| crystal | space group | case | experiment | theory | result |
|---|---|---|---|---|---|
| LuNi$_{3}$Si$_{2}$ | P6/mmm, hexagonal | - | - | rev-vdW-DF2 | D(E) averaged from about 0.2 eV below to about 0.2 eV above E$_{F}$ 0.674 states/eV per atom |
| Ba2Ag2Zn4GaPb | C2 | -2.4% uniaxial strain along [010], other dimensions held | - | r²SCAN | D(E) averaged from about 0.2 eV below to about 0.2 eV above E$_{F}$ 0.406 states/eV per atom; elastic strain energy 3.067 meV per atom; axial stress under uniaxial loading (tensile positive) -1.821 GPa |
| D022 VPt$_{3}$ | I4/mmm, tetragonal | uniaxial strain ∥ [001]: -3%, transverse dimensions constant | unstrained VPt3 (phase not stated): ordered moment 1 μB (for V, 1.7 K, atomically ordered) | GGA-PBEsol | D(E) averaged from about 0.2 eV below to about 0.2 eV above E$_{F}$ 0.943 states/eV per atom; mean magnitude of the group velocity on the Fermi surface 2.953 10⁵ m/s; spin polarisation in the vicinity of the Fermi level 12.44 %; maximum atom-resolved spin moment 0.191 Bohr magnetons; elastic strain energy 16.46 meV per atom; axial stress under uniaxial loading (tensile positive) -12.44 GPa |
| RuCoCuAl | P4mm, tetragonal | - | - | r²SCAN | D(E) averaged from about 0.2 eV below to about 0.2 eV above E$_{F}$ 0.737 states/eV per atom; mean magnitude of the group velocity on the Fermi surface 3.249 10⁵ m/s; spin polarisation in the vicinity of the Fermi level -63.66 %; maximum atom-resolved spin moment 1.360 Bohr magnetons |
| Sc$_{5}$Sb$_{4}$Se | I4/m, tetragonal | - | - | SOGGA | D(E) averaged from about 0.2 eV below to about 0.2 eV above E$_{F}$ 0.274 states/eV per atom |
| Ta$_{3}$W$_{2}$ | C2/m, monoclinic | - | - | optB88-vdW | D(E) averaged from about 0.2 eV below to about 0.2 eV above E$_{F}$ 0.831 states/eV per atom |
| PuPt$_{2}$ | Fd-3m, cubic | - | - | SOGGA | D(E) averaged from about 0.2 eV below to about 0.2 eV above E$_{F}$ 2.557 states/eV per atom; spin polarisation in the vicinity of the Fermi level 88.04 %; polycrystalline shear modulus in the Voigt-Reuss-Hill approximation 96.68 GPa; E$_{Hill}$ 249.8 GPa; c$_{11}$ 307.9 GPa; c$_{12}$ 146.3 GPa |
| Hf2Co4MgZn | Amm2 | - | - | HSE | D(E) averaged from about 0.2 eV below to about 0.2 eV above E$_{F}$ 0.091 states/eV per atom |
| RhCu$_{4}$Al$_{5}$ | C2/m, monoclinic | - | - | optB86b-vdW | D(E) averaged from about 0.2 eV below to about 0.2 eV above E$_{F}$ 0.278 states/eV per atom |
| NiAs-type TiTe | P6$_{3}$/mmc, hexagonal | at p = 1.5 GPa | - | r²SCAN | D(E) averaged from about 0.2 eV below to about 0.2 eV above E$_{F}$ 0.708 states/eV per atom; mean magnitude of the group velocity on the Fermi surface 2.129 10⁵ m/s |
| InMgSb | R3m, rhombohedral | -3.6% biaxial strain in (0001), no Poisson relaxation | - | GGA-PBEsol | D(E) averaged from about 0.2 eV below to about 0.2 eV above E$_{F}$ 0.319 states/eV per atom; elastic strain energy 21.88 meV per atom; mean in-plane normal stress in the tension-positive convention -3.979 GPa |
| NbIrCo2 | Amm2 | - | - | mBEEF | D(E) averaged from about 0.2 eV below to about 0.2 eV above E$_{F}$ 0.724 states/eV per atom |
| VIr$_{3}$Ga$_{2}$ | P4/mmm, tetragonal | at p = 5 GPa | - | r²SCAN | D(E) averaged from about 0.2 eV below to about 0.2 eV above E$_{F}$ 0.431 states/eV per atom; polycrystalline shear modulus in the Voigt-Reuss-Hill approximation 116.2 GPa; E$_{Hill}$ 306.9 GPa; c$_{12}$ 141.1 GPa; c$_{13}$ 236.3 GPa; c$_{33}$ 349.0 GPa |
| Pd$_{4}$Cu$_{3}$Sn$_{2}$ | C2/m, monoclinic | (100) biaxial strain, ε = +1% | - | HISS | D(E) averaged from about 0.2 eV below to about 0.2 eV above E$_{F}$ 0.207 states/eV per atom; elastic strain energy 2.203 meV per atom; mean in-plane normal stress in the tension-positive convention 2.322 GPa |
| Cu$_{2}$NiMoO$_{6}$ | R3, rhombohedral | same cell size and shape as Mn$_{2}$NiMoO$_{6}$ | - | optB88-vdW | D(E) averaged from about 0.2 eV below to about 0.2 eV above E$_{F}$ 0.839 states/eV per atom; spin polarisation in the vicinity of the Fermi level 13.19 %; maximum atom-resolved spin moment 1.224 Bohr magnetons |
| MoSi$_{2}$ | P4/mmm, tetragonal | same cell size and shape as FeSi$_{2}$ | - | WC | D(E) averaged from about 0.2 eV below to about 0.2 eV above E$_{F}$ 0.654 states/eV per atom; mean magnitude of the group velocity on the Fermi surface 3.772 10⁵ m/s |
| γ-MoNi$_{3}$ | - | (001) biaxial strain, ε = +1.6% | - | r²SCAN | D(E) averaged from about 0.2 eV below to about 0.2 eV above E$_{F}$ 0.788 states/eV per atom; elastic strain energy 7.699 meV per atom; mean in-plane normal stress in the tension-positive convention 6.560 GPa |
| Cu2Se | P-3m1 | - | - | LDA (VWN) | D(E) averaged from about 0.2 eV below to about 0.2 eV above E$_{F}$ 0.471 states/eV per atom |
| LaRu$_{2}$GeSi | I4mm, tetragonal | (001) biaxial strain, ε = +0.75% | - | GGA-PBEsol | D(E) averaged from about 0.2 eV below to about 0.2 eV above E$_{F}$ 0.452 states/eV per atom; elastic strain energy 1.640 meV per atom; mean in-plane normal stress in the tension-positive convention 2.109 GPa |
| MnFe4Pd2Ni | P4/mmm | +2.4% uniaxial strain along [100], other dimensions held | - | GGA-PBEsol | D(E) averaged from about 0.2 eV below to about 0.2 eV above E$_{F}$ 0.809 states/eV per atom; spin polarisation in the vicinity of the Fermi level -18.63 %; maximum atom-resolved spin moment 2.985 Bohr magnetons; elastic strain energy 6.745 meV per atom; axial stress under uniaxial loading (tensile positive) 7.179 GPa |
| CsRb$_{3}$Cu$_{2}$Sn$_{2}$ | Pm, monoclinic | - | - | mTASK | D(E) averaged from about 0.2 eV below to about 0.2 eV above E$_{F}$ 0.633 states/eV per atom |
| Zr$_{3}$Ir$_{2}$RhIn$_{3}$ | P-62m, hexagonal | - | - | r2SCAN+SOC | D(E) averaged from about 0.2 eV below to about 0.2 eV above E$_{F}$ 0.461 states/eV per atom |
| NiCoSi | P4/nmm | on the lattice of RuCoSi | - | mBEEF | D(E) averaged from about 0.2 eV below to about 0.2 eV above E$_{F}$ 0.627 states/eV per atom; spin polarisation in the vicinity of the Fermi level -59.02 %; maximum atom-resolved spin moment 0.870 Bohr magnetons |
| Mo3Co2Ni | P-6m2 | - | - | PBEsol+SOC | D(E) averaged from about 0.2 eV below to about 0.2 eV above E$_{F}$ 1.065 states/eV per atom; maximum atom-resolved spin moment 0.573 Bohr magnetons; largest magnitude of the atomic orbital moment μ$_{L}$ 0.045 Bohr magnetons |